Task: estimate the GGA-PBEsol result for the (010) face of Ni2GeSi in Pmn2_1 (film 5.3 angstroms in thickness).
Answer: average nearest-neighbor distance ⟨d_NN⟩ 2.321 Å, slab thickness between the outermost nuclei 4.475 Å and shortest interatomic distance 2.267 Å

Q: What does GGA-PBE give for ZrMoTe8 in P422?
A: The average DOS within approximately ±0.4 eV of the Fermi level is 0.353 states/eV per atom.

Q: What does GGA-PBE give for the (010) face of TiNbGe2 in Cmmm (film 7.0 angstroms in thickness) (remark: doubtful: it includes the strain energy of another functional's geometry)?
A: The surface energy γ is 1.1 J m⁻².

Task: estimate the GGA-PBE result for a (11-20) surface slab of nickel(II) telluride (NiTe) (ca. 8 Å thick).
Answer: average DOS within approximately ±0.2 eV of the Fermi level 0.641 states/eV per atom

Q: What does PBE+D3(BJ) give for a sheet of As4P3Br3 in Cm (1 layer)?
A: The computed minimum direct band gap is 0.934 eV.

Task: estimate the GGA-PBE result for the (11-20) face of hexagonal antiperovskite Ba3NSb in P6_3/mmc (film 11.4 angstroms in thickness).
Answer: conduction band minimum below the vacuum level 2.0 eV

Task: estimate the GGA-PBEsol result for the (110) face of Fe2PtNi in Pmmm (film 6.4 angstroms in thickness).
Answer: magnetic moment per atom 1.7 μB/atom

Task: estimate the vdW-DF-cx result for a 2D form of AlGaN2.
Answer: conduction band minimum below the vacuum level 2.7 eV

Task: estimate the PBE+D3(BJ) result for a 2D form of SnMoS4 in C2/m (layer number N = 1).
Answer: average nearest-neighbor distance ⟨d_NN⟩ 2.451 Å, thickness between the outermost atoms 3.138 Å, unit cell dimension a 3.299 Å and cell length b 6.237 Å

Task: estimate the GGA-PBE result for Sb substituting for Te in PbCdSeTe in R3m (1 in 7).
Answer: computed E_gap (HOMO-LUMO) 0.000 eV

Q: What does GGA-PBE give for CuAgO in Cmme?
A: The average distance d_avg from Ag to the 2 nearest atoms is 2.152 Å.

Task: estimate the r2SCAN+rVV10 result for a neutral In vacancy (VIn) in CdInAlO4 in R3m (28-atom supercell).
Answer: net spin magnetization integrated over the cell 3 μB and maximum local spin moment 0.401 μB

Task: estimate the RPBE result for Pt incorporated on the Ag sublattice (PtAg) in KMo2AgC2 in P-6m2 (substitution level 1/4).
Answer: average DOS within approximately ±0.4 eV of the Fermi level 0.665 states/eV per atom

Q: What does GGA-PBEsol give for a (0001) film of Al2O3 (about 13 Å thick, with In for the outermost Al)?
A: The average nearest-neighbor distance ⟨d_NN⟩ is 1.845 Å, the thickness between the outermost atoms is 11.81 Å and the distance from a substituent to the closest unsubstituted atom of the slab is 1.952 Å.

Q: What does GGA-PBE give for Ga incorporated on the Au sublattice (GaAu) in Pd3Au2CuSn6 in P-3m1 (with 16.7% gallium)?
A: The unit cell dimension a is 4.225 Å, the c-axis lattice parameter is 16.63 Å, the average distance from the dopant site to its 8 nearest neighbors is 2.869 Å and the change in average atomic volume is 0.175 %.

Task: estimate the PET-OMAD-S (machine-learned potential) result for PbSnTe3 in R3m.
Answer: lowest zone-center optical phonon frequency (negative if imaginary) 49.46 cm-1

Q: What does GGA-PBEsol give for a (0001) film of Mn3Sn (about 8 Å thick)?
A: The unit cell dimension a is 5.366 Å, the average nearest-neighbor distance ⟨d_NN⟩ is 2.514 Å and the thickness between the outermost atoms is 6.918 Å.

Q: What does PW91 give for silver indium telluride (AgInTe2) in R3m?
A: The average DOS within approximately ±0.2 eV of the Fermi level is 0.475 states/eV per atom and the Fermi-surface average of v_F is 6.189 10⁵ m/s.

Q: What does GGA-PBE give for In substituting for Zn in MgZnO2 in Cm (under -1.5% of biaxial strain in the (10-10) plane ({211} on the underlying cubic axes), 1 in 9) (remark: doubtful: it includes the strain energy of another functional's geometry)?
A: The substitution energy E_sub is 1.3 eV.

Q: What does GGA-PBEsol give for a neutral B-on-P antisite in B3NP2 in Imm2 (30-atom cell, from the pure elements)?
A: The formation energy E_f is 2.3 eV.

Task: estimate the GGA-PBEsol result for HZO (HfZrO4) in P-4m2.
Answer: unit cell dimension a 3.569 Å and c-axis lattice parameter 5.154 Å

Task: estimate the GGA-PBEsol result for the (001) face of orthorhombic TiNiSi (film 3.5 angstroms in thickness).
Answer: average DOS within approximately ±0.2 eV of the Fermi level 1.165 states/eV per atom

Q: What does GGA-PBEsol give for the (010) face of Si2GeN4 in P2_1/m (film 7.4 angstroms in thickness)?
A: The average nearest-neighbor distance ⟨d_NN⟩ is 1.708 Å, the slab thickness between the outermost nuclei is 6.520 Å and the shortest interatomic distance is 1.610 Å.

Task: estimate the r2SCAN meta-GGA result for a neutral Mg vacancy (VMg) in magnesium oxide (MgO) in Fm-3m (54-atom supercell).
Answer: computed largest E_g near the Fermi energy 5.667 eV and computed E_gap (HOMO-LUMO) 0.000 eV
In the lab, undoped MgO (rocksalt, Fm-3m) shows a band gap of 7.5 eV (direct).

Q: What does GGA-PBEsol give for the (10-10) face of manganese bismuth (MnBi) in P6_3/mmc (film 3.7 angstroms in thickness)?
A: The average DOS within approximately ±0.2 eV of the Fermi level is 0.503 states/eV per atom, the electron spin polarization in an energy window around E_F is -47.31 % and the maximum local spin moment is 3.582 μB.

Task: estimate the SevenNet-0 (machine-learned potential) result for ZrTiSnSiO8 in I-4m2.
Answer: C11 260.5 GPa, C12 84.77 GPa, C13 123.5 GPa, C33 431.7 GPa, C44 -234.5 GPa and ω_max(Γ) of the simulation cell 887.9 cm-1

Task: estimate the GGA-PBEsol result for P incorporated on the Ge sublattice (PGe) (site 2 of 2) in Si3CGe2 in P3m1 (with 25% phosphorus).
Answer: average DOS within approximately ±0.4 eV of the Fermi level 0.267 states/eV per atom

Task: estimate the SevenNet-l3i5 (machine-learned potential) result for In2Ga4As3P3 in Cm.
Answer: polycrystalline longitudinal elastic wave velocity v_l 4.687 km s⁻¹, speed of sound (shear waves, polycrystal) 2.659 km s⁻¹ and Debye temperature from elastic wave velocities 305.1 K

Task: estimate the GGA-PBE result for the (110) face of MnCuInAl in P4mm (film 4.2 angstroms in thickness).
Answer: average DOS within approximately ±0.2 eV of the Fermi level 0.654 states/eV per atom and maximum local spin moment 3.396 μB

Task: estimate the rVV10 result for Hf3Zr2S9Se in Cm.
Answer: computed minimum direct band gap 0.856 eV

Task: estimate the PET-MAD-S 1.6 (machine-learned potential) result for ZnInGaTe4 in C2.
Answer: energy relative to the composition-weighted average of ZnIn2Te4 and ZnGa2Te4 in their I-4 forms 1.210 meV per atom

Task: estimate the DFT-LDA result for a (11-20) surface slab of CdZnO2 (thickness ≈ 8 Å, indices referred to the ordered cell, Hg substituted for the outermost Cd).
Answer: conduction band minimum below the vacuum level 5.4 eV